Crystal & Functional & Remark & Result \\
\hline
one Cd atom on free-standing graphene with a six-atom hole (one ring) whose 6 rim atoms each carry one H & r²SCAN+rVV10 & not checked against measurements & through-sheet diffusion barrier from where the atom lands 2.56 eV \\
one Ta atom on free-standing monolayer h-BN with a single B vacancy whose 3 rim atoms are replaced by O & r²SCAN+rVV10 & not checked against measurements; a trap on the path costs more to leave; assumes that the spin changes freely & through-sheet diffusion barrier from where the atom lands 0.90 eV \\
one K adatom on free-standing monolayer 1H-MoS$_{2}$ with one Mo replaced by Re & RPBE on r²SCAN+rVV10 geometries & not checked against measurements & through-sheet diffusion barrier from where the atom lands 10.58 eV \\
isolated Mo atom on defective free-standing ML GaS (one V_S, upper face) & rev-vdW-DF2 on r²SCAN+rVV10 geometries & not checked against measurements; a trap on the path costs more to leave; from below, a trap on the path costs more to leave; assumes that the spin changes freely & E$_{a}$ for penetration of the sheet from above, from the landing site 2.04 eV; permeation barrier through the sheet from the lower side, relative to the adsorption site where the atom lands 0.35 eV \\
one cobalt atom on an unsupported, defect-free monolayer of 1T-ZrS$_{2}$ & HSE06+rVV10 on r²SCAN+rVV10 geometries & not checked against measurements; assumes that the spin changes freely & through-sheet diffusion barrier from where the atom lands 2.40 eV \\
single Au atom on freestanding 1H-MoS$_{2}$ monolayer with two adjacent S column vacancies (four S atoms missing) & rev-vdW-DF2 on r²SCAN+rVV10 geometries & not checked against measurements; leaving the opening costs more & through-sheet diffusion barrier from where the atom lands 2.35 eV \\
one Re atom on free-standing monolayer 1H-MoS2 with two neighbouring empty S columns & HSE06+rVV10 on r²SCAN+rVV10 geometries & not checked against measurements; a trap on the path costs more to leave; leaving the opening costs more & through-sheet diffusion barrier from where the atom lands 1.51 eV \\
single Ru atom on suspended pristine graphene, 2% biaxial tension applied & HSE06+rVV10 on r²SCAN+rVV10 geometries & not checked against measurements; the saddle is unconfirmed; assumes that the spin changes freely & through-sheet diffusion barrier from where the atom lands 8.24 eV \\
one Co atom on free-standing monolayer 1T-PtSe2 with one Se vacancy in the upper face & rev-vdW-DF2 on r²SCAN+rVV10 geometries & not checked against measurements; from below, a trap on the path costs more to leave; assumes that the spin changes freely & E$_{a}$ for penetration of the sheet from above, from the landing site 1.94 eV; permeation barrier through the sheet from the lower side, relative to the adsorption site where the atom lands 0.94 eV \\
one Ta adatom on free-standing monolayer 1H-MoS$_{2}$ with one Mo replaced by Nb & HSE06+rVV10 on r²SCAN+rVV10 geometries & not checked against measurements; a trap on the path costs more to leave; assumes that the spin changes freely & through-sheet diffusion barrier from where the atom lands 1.22 eV \\
one Ni atom on free-standing monolayer GaSe with one Se vacancy in the upper face & HSE06+rVV10 on r²SCAN+rVV10 geometries & not checked against measurements; a trap on the path costs more to leave; from below, a trap on the path costs more to leave & E$_{a}$ for penetration of the sheet from above, from the landing site 1.36 eV; permeation barrier through the sheet from the lower side, relative to the adsorption site where the atom lands 0.27 eV \\
one Zr atom on free-standing monolayer 1T-SnS2 with one S vacancy in the upper face & r²SCAN+rVV10 & not checked against measurements; may not be converged; a trap on the path costs more to leave; from below, a trap on the path costs more to leave; the highest hop lies on one face, not in the crossing & E$_{a}$ for penetration of the sheet from above, from the landing site 0.59 eV; permeation barrier through the sheet from the lower side, relative to the adsorption site where the atom lands 1.36 eV \\
one Fe atom on free-standing monolayer 1H-MoSe2 with two neighbouring empty Se columns & rev-vdW-DF2 on r²SCAN+rVV10 geometries & not checked against measurements; leaving the opening costs more & through-sheet diffusion barrier from where the atom lands 0.43 eV; ΔE‡ for passage through the sheet from the most stable site 0.50 eV \\
isolated Li atom on defective free-standing ML InSe (one V_Se, upper face) & RPBE on r²SCAN+rVV10 geometries & not checked against measurements & E$_{a}$ for penetration of the sheet from above, from the landing site 1.12 eV; permeation barrier through the sheet from the lower side, relative to the adsorption site where the atom lands 1.20 eV \\
one W atom on suspended single-layer 1H-MoSe$_{2}$ with a vacancy cluster of one Mo plus three nearest-neighbour Se atoms, cut from the top face & RPBE on r²SCAN+rVV10 geometries & not checked against measurements; assumes that the spin changes freely; leaving the opening costs more & E$_{a}$ for penetration of the sheet from above, from the landing site 2.33 eV; permeation barrier through the sheet from the lower side, relative to the adsorption site where the atom lands 2.69 eV \\
one Mo atom on free-standing monolayer h-BN with a single B vacancy, at 4% biaxial tension & HSE06+rVV10 on r²SCAN+rVV10 geometries & not checked against measurements; leaving the opening costs more & through-sheet diffusion barrier from where the atom lands 0.95 eV \\
one Ca atom on free-standing monolayer h-BN with a 21.8° tilt boundary of pentagons and heptagons, with N-N bonds & HSE06+rVV10 on r²SCAN+rVV10 geometries & not checked against measurements & E$_{a}$ for penetration of the sheet from above, from the landing site 3.38 eV; permeation barrier through the sheet from the lower side, relative to the adsorption site where the atom lands 4.23 eV \\
one Sn atom on free-standing pristine monolayer GaSe & HSE06+rVV10 on r²SCAN+rVV10 geometries & not checked against measurements; may not be converged; assumes that the spin changes freely & through-sheet diffusion barrier from where the atom lands 1.05 eV \\
Cr/1H-WS$_{2}$ monolayer with one upper-face S monovacancy (one Cr atom, no substrate) & r²SCAN+rVV10 & not checked against measurements; assumes that the spin changes freely & E$_{a}$ for penetration of the sheet from above, from the landing site 4.58 eV; permeation barrier through the sheet from the lower side, relative to the adsorption site where the atom lands 3.31 eV \\
Fe single atom on pristine InSe monolayer, free-standing & r²SCAN+rVV10 & not checked against measurements; may not be converged; a trap on the path costs more to leave; assumes that the spin changes freely & through-sheet diffusion barrier from where the atom lands 0.33 eV \\
Y/1H-TaS$_{2}$ monolayer with one upper-face S monovacancy (one Y atom, no substrate) & RPBE on rev-vdW-DF2 geometries & not checked against measurements & E$_{a}$ for penetration of the sheet from above, from the landing site 3.41 eV; permeation barrier through the sheet from the lower side, relative to the adsorption site where the atom lands 3.27 eV \\
individual W atom on a free-standing 1H-WSe$_{2}$ monolayer in which O occupies one Se site of the upper Se plane & HSE06+rVV10 on r²SCAN+rVV10 geometries & not checked against measurements; the top is a crossing of two electronic states; a trap on the path costs more to leave; from below, a trap on the path costs more to leave; assumes that the spin changes freely & E$_{a}$ for penetration of the sheet from above, from the landing site 1.42 eV; permeation barrier through the sheet from the lower side, relative to the adsorption site where the atom lands 0.16 eV \\
single Ag atom on freestanding 1H-phase WSe$_{2}$ monolayer with two Se vacancies on opposite faces at nearest sites & r²SCAN+rVV10 & not checked against measurements & through-sheet diffusion barrier from where the atom lands 3.20 eV \\
single Na atom on freestanding pristine monolayer 1H-TaS$_{2}$ & r²SCAN+rVV10 on rev-vdW-DF2 geometries & not checked against measurements; noisy, as this method makes the sheet falsely magnetic & through-sheet diffusion barrier from where the atom lands 6.13 eV \\